According to r2SCAN, an In atom (neighbours O at 2.04, 2.09, 2.10, 2.18 and 2.33 Å; nearest metal Ga at 2.98 Å; 4.19 Å from the defect) at an O vacancy (charge +1; the missing O was bonded to 2 In and 1 Ga; nearest metals Ga at 2.0 Å, In at 2.3 Å, In at 2.6 Å, Zn at 2.8 Å and In at 3.1 Å) in amorphous InGaZnO4 (cooled at 270 K/ps) (remark: not checked against measurements; a learned potential made the glass; this method's Ga and In couplings were 30 to 70% too small in two measured radicals; the isotropic part lacks core polarization; this form is never the stable one in HSE06) has a ¹¹⁵In hyperfine tensor average (Axx + Ayy + Azz)/3 of 159 MHz, a principal ¹¹⁵In hyperfine coupling constant of least magnitude of 156 MHz, an intermediate-magnitude principal value of the ¹¹⁵In hyperfine tensor of 157 MHz and a largest-magnitude principal value of the ¹¹⁵In hyperfine tensor of 163 MHz.